Calculated properties

zinc fluorosilicate (ZnSiF6) (space group R-3) was studied in r2SCAN meta-GGA, where its ΔH_f equals -3.11 eV per atom. Within optPBE-vdW, Ca2AuAg (space group P4/mmm) is found to have a ΔH_f of -0.63 eV per atom. VGeW (space group I4mm) was studied in HSE06 hybrid DFT, where its ΔH_f equals -0.06 eV per atom. SnO2 (space group C2/m) was studied in DFT-LDA (remark: doubtful: it includes the strain energy of another functional's geometry), where its ΔH_f equals -1.99 eV per atom. Experimentally, SnO2 (tetragonal, P42/mnm) has a formation enthalpy of -580.7 kJ/mol (298 K). Within r2SCAN meta-GGA, V4CN3 (space group P2/m) (remark: doubtful: two programs disagree under PBEsol) is found to have a ΔH_f of -1.04 eV per atom. Within MS-B86bl, Au2CuZn4 (space group R-3m) (remark: doubtful: it includes the strain energy of another functional's geometry) is found to have a ΔH_f of -0.18 eV per atom. Within r2SCAN+D3(BJ), Sr2SbSnAs (space group P21/m) (remark: doubtful: it includes the strain energy of another functional's geometry) is found to have a ΔH_f of -0.95 eV per atom. Tl2GeSeTe (space group P21/m) was studied in DFT (PBEsol), where its ΔH_f equals -0.22 eV per atom. Zn6Te5O (space group Pm) was studied in PBEsol+D3(BJ) (remark: doubtful: it includes the strain energy of another functional's geometry), where its ΔH_f equals -0.35 eV per atom. Within DFT-LDA, SrZn3Ga (space group I4mm) (remark: doubtful: it includes the strain energy of another functional's geometry) is found to have a ΔH_f of -0.29 eV per atom. Within r2SCAN+rVV10, TiRuIrAl (space group F-43m) is found to have a ΔH_f of -1.10 eV per atom. Within PBEsol+D3(BJ), NaGaTe2 (space group P-4m2) is found to have a ΔH_f of -0.42 eV per atom.